First-principles data

r2SCAN with semicore states run on a-InGaZnO4 at a low density of 5.24 g/cm³, In atom (bonded to 6 O at 2.15 to 2.53 Å), defect-free, quenched sample 8 (remark: such values missed their lab check, which had only other elements; a learned potential made the glass) finished: ¹¹⁵In quadrupolar coupling constant C_Q = 240 MHz